Calculated properties

triclinic F4MnSn [P-1] | r2SCAN+U | compression modulus: 25 GPa
rhombohedral AlAsGaP [R3m] | r²SCAN | compression modulus: 81 GPa
tetragonal AuTe4Y5 [I4/m] | r2SCAN+rVV10 | compression modulus: 62 GPa
GaGeO2 [R-3m] | r²SCAN | compression modulus: 151 GPa
cubic Fe3NPt [Pm-3m] | r²SCAN | compression modulus: 217 GPa
Sc2AsS [Pnma] | r²SCAN | compression modulus: 94 GPa
orthorhombic Ga4O7Pb [Pmn21] | r²SCAN | compression modulus: 39 GPa
rhombohedral Ge4Sb2Te7 [R-3m] | r2SCAN+D4 | compression modulus: 37 GPa